Calculated properties

Compound  Space group  System  Theory  Remark  Result
rock-salt MgO  -  Nb at the Mg position (Nb_Mg), net spin moment: 1 μB for charge +2, 2 μB for charge +1  DFT (r2SCAN)  the carrier changes its orbital on the way; from an extrapolated curve; such barriers missed their lab check, and real ones can be far lower  classical barrier to electron trapping by the defect in charge state +2, from configuration-coordinate curves 0.49 eV; hole capture barrier Eb (classical, CCD, initial charge state q = +1) 0.57 eV
gaseous BCl(NH3)  -  name: amminechloroboron  binary-encounter-Bethe (BEB) theory on G0W0 levels//ωB97X-D3(BJ)  not checked against measurements  total ionization cross section at an incident electron energy of 8 eV 0.235 Å²; total ionization cross section at an incident electron energy of 10 eV 0.881 Å²; total ionization cross section at an incident electron energy of 12 eV 1.47 Å²; total ionization cross section at an incident electron energy of 15 eV 2.78 Å²; total ionization cross section at an incident electron energy of 20 eV 4.70 Å²; total ionization cross section at an incident electron energy of 30 eV 7.39 Å²
HfZrO4  Pc  Cr on Hf's site, polar orthorhombic phase, Hf and Zr in alternate (001) planes, charge -1, spin 3/2, about C1 symmetry, nucleus: Hf with 7 O at 2.04 to 2.26 Å, 3.43 Å from the atom with the most spin  PBEsol on HSE06 geometries  hardly checked against measurements for such a metal; the isotropic part lacks core polarization  isotropic component of the ¹⁷⁷Hf hyperfine tensor 2.39 MHz; axial part (A∥ − A_iso)/2 of the ¹⁷⁷Hf hyperfine tensor 0.20 MHz
a-In-Ga-O (cation ratio In:Ga = 1:2)  -  O atom (bonded to 1 In and 2 Ga; 2.85 Å from the defect) at an O vacancy (charge 0; the missing O was bonded to 2 In and 1 Ga; nearest metals In at 1.6 Å, Ga at 1.8 Å, In at 2.7 Å, Ga at 3.0 Å and Ga at 3.3 Å)  DFT (r2SCAN)  such values missed their lab check; a learned potential made the glass  ¹⁷O QCC (C_Q) 5.80 MHz; quadrupolar asymmetry 0.21
C diffusion in Mo (bulk)  -  -  RPBE  the same calculation in r2SCAN missed its lab check  energy of substitutional C relative to the lowest-energy C configuration there 1.24 eV; energy penalty for interstitial occupancy by C relative to its most stable state there 0.00 eV
ZnEt2 adsorbed on bare IrO2(110)  -  coverage 0.83 per nm², reacted: split into ZnC2H5 (on Ir and O) and C2H5 (on Ir), 1 Zn-C bond opened  r²SCAN+rVV10  this method missed its lab check; the thin slab distorts; other products may be lower  adsorption energy with surface reaction, referenced to the gas-phase molecule (exothermic negative) -4.28 eV
m-ZrO2  -  Nb–N defect pair (Nb_Zr–N_O), most stable configuration of each charge state  hybrid DFT (HSE06)  not checked against measurements  algebraically smallest eigenvalue of Pij, the elastic dipole tensor, in the 0 charge state (positive if the crystal expands) -6.2 eV; second-largest principal component of the elastic dipole tensor for charge state 0 (positive if the defect expands the lattice) -3.8 eV; elastic dipole tensor, max. principal value (q = 0, > 0 for expansion) -2.3 eV
S_Si substitutional defect at the coincidence-site interface of tetragonal-phase MoSi2(110) and Ta-terminated WC-structured TaN(0001)  -  Γ = 1/0.71 atoms/nm², 4:9 interface supercell, twisted by 0.1°, TaN lattice strained 2.8% and 2.5%  DFT-PBEsol  not checked against measurements; an idealized interface, with no sites tried inside the TaN  lowest segregation energy, referenced to a substitutional site in bulk MoSi2 (negative values favour segregation) -0.89 eV
pristine Ir(111) slab  -  band of the bend of IrH bonded to 9 Ir and Si (mixed with the rock of SiH2 bonded to three Ir; symmetric Ir-Si stretch of SiH2 bonded to three Ir; 2 modes per cell) at the reacting site before the step SiH3* → SiH2* + H* (earlier: SiH4 dissociates at its bond to H), simulation cell of 1.0 nm²  r²SCAN+rVV10  such values missed their lab check in r2SCAN+rVV10; one H had left the Si atom beforehand, which the equation doesn't show  harmonic freq. (intensity-weighted avg.) 402 cm^-1; harmonic frequency of the deuterated isotopologue (D replacing H) 312 cm^-1
hydroxylated monoclinic HfO2(-111), with 2.3 terminal OH and 2.3 bridging OH per nm²  -  band of the antisymmetric Mo-C stretch of C bonded to Mo and O (the lower in wavenumber of 2 such; 2 modes per cell) at the reacting site after the step Mo(CO)6 → Mo(CO)5* + CO, 1.3 nm² cell  DFT-PBEsol  the product may have lower forms  mean bond distance of the stretching bonds 2.052 Å
Σ7 (321)[-111] symmetric tilt grain boundary in rock-salt HfN  -  -  PBEsol + Landauer transport  the same calculation in r2SCAN missed its lab check on pure metals' clean boundaries  area-specific resistance 1.51 fΩ m²; average electron reflection coefficient 63.7 %; area-normalized Landauer conductance 0.4221 ×10¹⁵ S/m²
diamond-cubic Ge  Fd-3m  Sb on Ge's site next to a vacancy of Ge, at the measured lattice, charge -2, spin 1/2, about Cs symmetry, nucleus: Ge with 4 Ge at 2.45 to 2.49 Å, 4.3 Å from the atom with the most spin, mean of 2 alike  DD-PBE0 on HSE06 geometries  probably depends on the cell's size  integrated spin magnetization in the atom's Voronoi volume 0.031 electrons
beta-Si3N4  P63/m  Cd on Si's site, with the pure elements as reservoirs  hybrid DFT (HSE06)  not checked against measurements  E_form at the VBM (q = +1) 9.22 eV; E_form at the VBM (q = 0) 9.23 eV
zircon-type HfSiO4  -  Ti–P defect pair (Ti_Hf–P_Si), charge 0, spin 1/2, about C2v symmetry, nucleus: Si with 4 O at 1.63 Å, 3.5 Å from the atom with the most spin, mean of 2 alike  r²SCAN on HSE06 geometries  the isotropic part lacks core polarization  isotropic HFCC of ²⁹Si -6.07 MHz; anisotropic ²⁹Si hyperfine constant b (A∥ = a + 2b) -0.62 MHz
cubic Y2O3  -  N–Ge defect pair (N_O–Ge_Y), most stable configuration of each charge state  DFT (r2SCAN)  not checked against measurements  donor level (0/+1) above Ev 1.39 eV; ∂(ε(+1/0) − E_VBM)/∂P -6 meV/GPa; pressure coefficient of EC − ε(+1/0) 33 meV/GPa
hydrogenated a-SiC containing 42 atom % H (Si40C44H60 supercell)  -  reaction Si-Si + H2S → Si-SH + H-Si of one molecule with one Si-Si bond, at one 2.21 Å bond picked for a low transition state, with the attacked Si bonded to 1 H, 2 C and 1 Si, and the leaving Si to 3 C and 1 Si at angles of 88°, 100° and 115° to the bond  PBE0-D3(BJ) on r²SCAN+rVV10 geometries  the glass is a bond-switching model; the attacked bond doesn't fully break  calculated zone-centre energy gap of the cell at the reaction's saddle point 4.16 eV; calculated band gap Eg of the simulation cell (Γ point, product) 4.30 eV
Cl occupying the oxygen site in amorphous 2:1:2 In-Ga-Zn oxide  -  where the removed O had bonds to Ga (1.94 Å), Zn (1.98 and 1.99 Å) and In (2.22 Å)  HISS  a learned potential made the glass; not checked against measurements; one site in one model  Fermi level, counted upwards from the conduction band minimum, at which the ion takes two electrons and parts into a neutral O vacancy and a distant ion (charge +1) 0.69 eV
bare TiN(100)  -  one impact of a neutral 15 eV Ar atom, incident along the normal, aimed at a point 0.1 Å from the middle of the widest gap between the top atoms, on a line that passes 1.40 Å from N at the top and 1.58 Å from N at the top, slab at 0 K, depths below the host's highest atom, negative above it  r²SCAN molecular dynamics  one trajectory, not a mean  substrate kinetic energy Ek at 66.1 fs 3.84 eV; substrate kinetic energy Ek at 85.8 fs 3.25 eV; substrate kinetic energy Ek at 102.6 fs 6.05 eV; substrate kinetic energy Ek at 116.6 fs 5.20 eV; substrate kinetic energy Ek at 130.7 fs 6.01 eV; substrate kinetic energy Ek at 144.7 fs 5.52 eV
C54 TiSi2 (131) twin boundary with Mn substituting for Si  -  1.37 solutes/nm², a < b < c setting  PBEsol + Landauer transport  the same calculation in r2SCAN missed its lab check on pure metals' clean boundaries; what a magnetic solute adds depends strongly on the functional; may not be converged  specific resistance for spin-up electrons 3.74 fΩ m²; specific resistance for spin-down electrons 3.80 fΩ m²
diamond cubic Si  Fd-3m  S–S defect pair (S_Si–S_Si), charge +1, spin 1/2, about D3d symmetry, nucleus: Si with 4 Si at 2.35 to 2.36 Å, 4.51 Å from the atom with the most spin, mean of 6 alike  r²SCAN on HSE06 geometries  probably depends on the cell's size; sensitive to the k-mesh; the isotropic part lacks core polarization  isotropic HFCC of ²⁹Si -7.92 MHz; anisotropic ²⁹Si hyperfine constant b (A∥ = a + 2b) -0.06 MHz
cristobalite-like GeSe2  I-42d  Er on Ge's site  DD-RSH-CAM  this method missed its lab check; 4f levels left out  transition level (−1/+1) above Ev 0.83 eV; transition level (−1/+1) below Ec 2.02 eV
amorphous In-Zn oxide (In:Zn = 1:5)  -  Zn atom (bonded to 4 O at 1.96 to 2.16 Å), defect-free, quenched sample 6  HSE06 on r²SCAN geometries  such values missed their lab check; a learned potential made the glass  zinc-67 quadrupolar coupling C_Q -24.6 MHz
a-In-Zn-O (cation ratio In:Zn = 2:1)  -  In atom (neighbours O at 2.13, 2.16, 2.18, 2.21 and 2.61 Å; H at 1.81 Å; nearest metal In at 3.24 Å; 1.81 Å from the defect) at interstitial H (charge -1; as H on metal; nearest metals In at 1.8 Å, In at 1.9 Å, In at 3.0 Å, In at 3.4 Å and Zn at 3.7 Å)  DFT (r2SCAN)  not checked against measurements; a learned potential made the glass; usually not the lowest form at this charge; includes a lasting rearrangement of the glass; without the cell's charged background, about 0.2 eV higher per unit of positive charge; with the core hole its sign may differ  ΔEB(In 1s, initial state) with respect to the pristine-film In average 0.25 eV; initial-state chemical shift of the In 1s XPS binding energy from the same atom's defect-free value -0.12 eV
CH3NCHC(CH2)O* → CH3NCH* + CH2CO* step on the Ni/Si-terminated NiSi(010) slab (bulk axes ordered b < a < c)  -  -  optB88-vdW//rev-vdW-DF2  the same calculation in rev-vdW-DF2 missed its lab check  activation barrier relative to the adsorbed reactant 1.24 eV
C-doped AlSb (F-43m, 6.25% of Al sites substituted, 1.1×10²¹ cm⁻³)  -  without spin-orbit coupling, r2SCAN+rVV10 cell size and shape kept as before doping, periodically spaced neutral dopants  LAK on r²SCAN geometries  not checked against measurements; one dopant per cell can't show mixed charge states  number of free charge carriers in the host bands per impurity atom 0.00
amorphous Ga-Zn oxide (Ga:Zn = 5:1)  -  O atom (bonded to 3 Ga; 3.93 Å from the defect) at interstitial H (charge +1; as a hydroxyl; nearest metals Ga at 2.4 Å, Ga at 2.4 Å, Ga at 2.8 Å, Zn at 2.9 Å and Ga at 3.0 Å)  HSE06 on r²SCAN geometries  such values missed their lab check; a learned potential made the glass  ¹⁷O QCC (C_Q) 6.49 MHz
α-quartz SiO2(0001) slab with 9.7 F per nm², in which 0.7 O per nm² had each been exchanged for 2 F  -  removal of one surface atom as SiF4(g), cell area 1.44 nm²  rev-vdW-DF2//r²SCAN+rVV10  not checked against measurements; an upper bound  minimum removal energy over the sites sampled, any ligands coming from the surface 2.48 eV
OsAl  Pm-3m  Sb at the Al position (Sb_Al)  PBEsol on r²SCAN geometries  not checked against measurements  solution energy of Sb relative to bulk Sb and bulk Al 1.67 eV
one C atom on free-standing monolayer h-BN with a four-atom hole (one B and its three neighbours)  -  -  HSE06-D3(BJ) on r²SCAN+rVV10 geometries  r2SCAN+rVV10 missed the one such barrier measured; bonds of the sheet break open; the top is no saddle, but the path's highest minimum; partly strain, at r2SCAN+rVV10's lattice constant  relative energy ΔE at the permeation TS (vs. free atom) -6.12 eV; relative energy of the penetration transition state, pristine-sheet adatom reference -5.12 eV
carbon-depositing step CNH2* → NH2* + C* on the (111) face of platinum  -  -  harmonic transition-state theory on optB88-vdW//rev-vdW-DF2  the same calculation in rev-vdW-DF2 missed its lab check on barriers  log10 of the forward rate constant in s⁻¹ at 200 °C -9.6; log10 of the forward rate constant in s⁻¹ at 300 °C -5.7; log10 of the forward rate constant in s⁻¹ at 400 °C -3.0; log₁₀(k_−1/s⁻¹), reverse step, per site with θ = 1 for each reacting adsorbate, T = 300 °C 2.8
Si substituting for Ni at the coincidence interface of Si-terminated NiSi2(111) with N-terminated TiN(111)  -  one antisite in an interface area of 0.88 nm², surface-cell ratio 7:12, relative rotation 10.9°, mismatch accommodated in TiN (-2.8%, -2.8%)  DFT-PBEsol  not checked against measurements; an idealized interface, with no sites tried inside the TiN  lowest segregation energy, referenced to a substitutional site in bulk NiSi2 (negative values favour segregation) -1.52 eV
reaction Mo(C6H6)2* → Mo(C6H6)* + C6H6* on Si-terminated tetragonal MoSi2(112) precovered with 1.2 C6H6 per nm²  -  A = 1.65 nm²  r²SCAN+rVV10//rev-vdW-DF2  the same calculation in rev-vdW-DF2 missed its lab check on clean surfaces' barriers; the path may rise further; any barrier to entering the layer is left out; only an estimate, as no saddle converged  transition-state energy referenced to the vapour-phase reactant -1.09 eV